We ran RPBE on r2SCAN geometries on Zr_Al at the (110) APB in AlIr (space group Pm-3m) (displacement vector 1/2[1-11], after lateral displacement from the ideal structure) (remark: not checked against measurements) and found that its segregation energy at the site closest to the fault plane (negative = bound) is -0.584 eV.
When Al on C's site at the intrinsic stacking fault on (111) in SiC (space group F-43m) (charge -1) is calculated with r2SCAN (VASP) (remark: not checked against measurements; uncertain by about 0.01 eV from the potential step across the fault), the dopant segregation energy at the site closest to the fault plane, taken from the side of the polar fault with the lower dopant energy, negative values meaning segregation is favored is 0.128 eV and the minimum segregation energy over sites near the planar fault, for the side of the polar fault on which the defect has the lower energy, negative if bound to the fault is 0.000 eV.
We ran HSE06 on r2SCAN geometries on Sc on Al's site at the antiphase boundary on (110) in AlAs (space group F-43m) (after sliding sideways from the ideal structure, charge 0) (remark: not checked against measurements; the reference site may not be converged) and found that its segregation energy at the site closest to the fault plane (negative = bound) is 0.716 eV and its E_seg at the most stable site near the fault, negative for binding is -0.115 eV.
We ran RPBE on rescaled rev-vdW-DF2 geometries on Si-terminated IrSi(011) with one Ir atom 0.8 Å below the surface replaced by Hf (lattice parameters b < a < c) (remark: the same calculation in rev-vdW-DF2 missed its lab check on pure metals; reference state: a whole plane shifted sideways, so it may depend on the slab's size) and found that its segregation energy relative to the equivalent site 3.5 Å below the surface (negative if this site is favored) is 0.27 eV.